DFT results

A Ga atom (with a share of the trapped electrons; neighbours O at 1.87, 1.95 and 2.02 Å; nearest metal Ga at 2.56 Å; 1.48 Å from the defect) at an O vacancy (charge 0; the missing O was bonded to 3 Ga; nearest metals Ga at 1.5 Å, Ga at 1.6 Å, Ga at 2.3 Å, In at 3.1 Å and Ga at 3.4 Å) in a-InGaO (In:Ga = 1:5) was studied in LAK ΔSCF on r2SCAN geometries (remark: not checked against measurements; a learned potential made the glass), where its ΔBE(Ga 2p) relative to the Ga mean in the defect-free film equals -0.34 eV.

A Ga atom (neighbours O at 1.84, 1.89, 1.95 and 1.97 Å; H at 1.64 Å; nearest metal Ga at 2.94 Å; 1.64 Å from the defect) at interstitial H (charge -1; as H on metal; nearest metals Ga at 1.6 Å, In at 1.8 Å, Ga at 3.3 Å, In at 3.3 Å and In at 3.5 Å) in amorphous In-Ga oxide (In:Ga = 1:1) was studied in HSE06 ΔSCF on r2SCAN geometries (remark: not checked against measurements; a learned potential made the glass; usually not the lowest form at this charge; includes a lasting rearrangement of the glass; without the cell's charged background, about 0.2 eV higher per unit of positive charge), where its ΔBE(Ga 2p) relative to the Ga mean in the defect-free film equals -0.18 eV.

A Ga atom (with a share of the trapped electrons; neighbours O at 1.83, 1.92 and 1.93 Å; nearest metal In at 2.58 Å; 2.47 Å from the defect) at interstitial H (charge -1; as a hydroxyl; nearest metals Zn at 2.4 Å, Ga at 2.5 Å, In at 2.5 Å, In at 3.0 Å and Ga at 3.2 Å) in amorphous oxide with a metal composition of In:Ga:Zn = 2:2:1 was studied in HSE06 ΔSCF on r2SCAN geometries (remark: not checked against measurements; a learned potential made the glass; it may ionize in a larger cell; metals trap two of the electrons, and in HSE06 such forms are almost never as stable as charge +1; without the cell's charged background, about 0.2 eV higher per unit of positive charge), where its ΔBE(Ga 2p) relative to the Ga mean in the defect-free film equals -0.73 eV.

Within LAK ΔSCF on r2SCAN geometries, a Ga atom (neighbours O at 1.81, 1.83, 1.84 and 1.89 Å; nearest metal Zn at 3.09 Å; 2.44 Å from the defect) at interstitial H (charge +1; as a hydroxyl; nearest metals Zn at 2.2 Å, Ga at 2.4 Å, In at 2.7 Å, Ga at 2.8 Å and In at 2.9 Å) in amorphous-phase InGaZnO<sub>4</sub> (remark: not checked against measurements; a learned potential made the glass; without the cell's charged background, about 0.2 eV higher per unit of positive charge) is found to have a ΔBE(Ga 2p) relative to the Ga mean in the defect-free film of 0.21 eV.

Within LAK ΔSCF on r2SCAN geometries, a Ga atom (neighbours O at 1.96, 1.97, 2.00 and 2.04 Å; H at 1.63 and 1.78 Å; nearest metal Ga at 2.93 Å; 1.63 Å from the defect) at an O vacancy holding two H (charge 0; as two H on metals; the missing O was bonded to 1 In and 2 Ga; nearest metals Ga at 1.8 Å, In at 2.1 Å, Ga at 2.5 Å, Zn at 3.3 Å and Ga at 3.4 Å) in amorphous oxide with a metal composition of In:Ga:Zn = 2:3:1 (remark: not checked against measurements; a learned potential made the glass) is found to have a ΔBE(Ga 2p) relative to the Ga mean in the defect-free film of -0.59 eV.

A Ga atom (with a share of the trapped electrons; neighbours O at 1.96, 1.97 and 1.99 Å; nearest metal Zn at 2.54 Å; 1.52 Å from the defect) at an O vacancy (charge 0; the missing O was bonded to 1 In, 1 Ga and 1 Zn; nearest metals Ga at 1.5 Å, Zn at 1.7 Å, In at 2.4 Å, Zn at 3.2 Å and In at 3.7 Å) in amorphous oxide with a metal composition of In:Ga:Zn = 5:1:6 was studied in HSE06 ΔSCF on r2SCAN geometries (remark: not checked against measurements; a learned potential made the glass), where its ΔBE(Ga 2p) relative to the Ga mean in the defect-free film equals -0.36 eV.

A Ga atom (bonded to 4 N at 1.89 to 2.20 Å; 2.0 Å from the defect's centre; 3.2 Å into the GaN from the interface at the N face (000-1) of GaN) at interstitial H (charge +1; 5.2 Å into the GaN from the interface at the N face (000-1) of GaN) in a stack of GaN/SiO<sub>2</sub> heterostructure formed on the polar surfaces of GaN was studied in r2SCAN ΔSCF on HSE06 geometries (remark: atoms' shifts narrowly missed their lab check; one small model of the interface), where its Ga 2p binding energy shift referenced to the average in the interior of defect-free GaN equals 1.05 eV.

Within HSE06 ΔSCF on r2SCAN geometries, a Ga atom (neighbours O at 1.83, 1.85 and 1.90 Å; H at 1.57 Å; nearest metal Zn at 3.05 Å; 1.57 Å from the defect) at an O vacancy holding two H (charge +2; as one H on metal and a hydroxyl; the missing O was bonded to 1 In, 1 Ga and 1 Zn; nearest metals Ga at 2.1 Å, Zn at 2.5 Å, In at 2.7 Å, Zn at 3.3 Å and Ga at 3.5 Å) in amorphous In-Ga-Zn oxide (In:Ga:Zn = 1:3:6) (remark: not checked against measurements; a learned potential made the glass; without the cell's charged background, about 0.2 eV higher per unit of positive charge) is found to have a ΔBE(Ga 2p) relative to the Ga mean in the defect-free film of 0.10 eV.

Hf incorporated on the Ga sublattice in beta-gallium oxide (charge +1, on the Ga site with 6 O at 1.94 to 2.07 Å, atom: Ga with 6 O at 1.92 to 2.13 Å, 3.1 Å from the defect) was studied in PBEsol ΔSCF on r2SCAN geometries (remark: such values missed their lab check, which had only other elements), where its ΔE<sub>B</sub>(Ga 2p) relative to the same site in the perfect lattice equals 0.46 eV and its Ga 2p core-level binding energy shift relative to the average over Ga sites in the perfect crystal equals 0.39 eV.

An As-on-In antisite defect in CuAu-I ordered In<sub>0.5</sub>Ga<sub>0.5</sub>As (space group P-4m2, No. 115) (In and Ga in alternate (001) planes (the real alloy is mostly random), charge +2, atom: Ga with 4 As at 2.45 to 2.57 Å, 4.2 Å from the defect) was studied in r2SCAN ΔSCF (remark: such values missed their lab check, which had only other elements; one k-point can split like atoms by about 0.3 eV), where its ΔE<sub>B</sub>(Ga 2p) relative to the perfect crystal equals 0.47 eV, its initial-state term of ΔE<sub>B</sub>(Ga 2p) (defective minus perfect crystal) equals 0.49 eV and its screening contribution to the Ga 2p binding-energy shift with respect to the pristine crystal equals -0.02 eV.

A Ga atom (neighbours O at 1.81, 1.86, 1.87 and 1.89 Å; nearest metal Ga at 2.98 Å) in amorphous oxide with a metal composition of In:Ga:Zn = 2:1:1 (defect-free, melt-quenched sample 4) was studied in LAK ΔSCF on r2SCAN geometries (remark: not checked against measurements; a learned potential made the glass), where its ΔBE(Ga 2p) relative to the Ga mean in the defect-free film equals -0.09 eV.

Within r2SCAN ΔSCF, an interstitial Mo atom in ZB gallium arsenide (charge 0, atom: Ga with 4 As at 2.41 to 2.50 Å and 1 Mo at 2.56 Å, 2.6 Å from the defect) (remark: such values missed their lab check, which had only other elements; one k-point can split like atoms by about 0.3 eV) is found to have a ΔE<sub>B</sub>(Ga 2p) relative to the perfect crystal of -0.18 eV, an initial-state term of ΔE<sub>B</sub>(Ga 2p) (defective minus perfect crystal) of -0.09 eV and a screening contribution to the Ga 2p binding-energy shift with respect to the pristine crystal of -0.09 eV.